When a (101̄0) slab of hexagonal Au₂Ag₇ [P6̄2m] (d_slab = 20.6 Å) is calculated with HSE12s (remark: doubtful), the vacuum work function is 4.4 eV.

We ran HISS on the (10-10) surface of Hf6NO [R-3] (8.0 Å film) and found that its vacuum work function is 3.2 eV.

When a (010) slab of monoclinic ZnAl₃ [C2/m] (d_slab = 5.6 Å) is calculated with r2SCAN, the vacuum work function is 4.4 eV.

We ran optPBE-vdW on a (112̄0)-oriented film of Ge₃C (film thickness ~7 Å, {110}-oriented with respect to the parent cubic axes, Sn in place of the outermost Ge) and found that its vacuum work function is 4.4 eV.

When the (110) surface of La2Ni [C2/m] (3.5 Å film) is calculated with HSE06, the vacuum work function is 2.5 eV.

We ran rev-vdW-DF2 on a (101̄0) slab of hexagonal Sr₂Zn₆Ga₃ [P6̄2m] (d_slab = 20.0 Å) and found that its vacuum work function is 3.4 eV.

We ran r2SCAN+SOC on a (112̄0) slab of trigonal Mg₆Ir₂Ag [P3̄m1] (d_slab = 9.1 Å) and found that its vacuum work function is 4.0 eV.

When a 2D sheet of monoclinic TaMo₃S₄Se₄ [Pm] (thickness of 2 layers) is calculated with HSE06+D3(BJ) (remark: doubtful), the vacuum work function is 5.7 eV.

When a (001)-oriented film of NiSi (ca. 11 Å thick, outermost nickel exchanged for hafnium) is calculated with LDA, the vacuum work function is 4.5 eV.

When a (100)-oriented film of HfPt₂Cu (film thickness ca. 8 Å, Miller indices {110} in the underlying tetragonal lattice, Li substitution at the outermost Cu positions) is calculated with MS-B86bl, the vacuum work function is 4.1 eV.

We ran HSE06 on a (010) slab of orthorhombic Zr₅C₄N [Immm] (d_slab = 7.0 Å) (remark: doubtful) and found that its vacuum work function is 3.3 eV.

We ran optPBE-vdW on a (112̄0) slab of rhombohedral BaPt₃ [R3̄m] (d_slab = 4.5 Å) and found that its vacuum work function is 4.7 eV.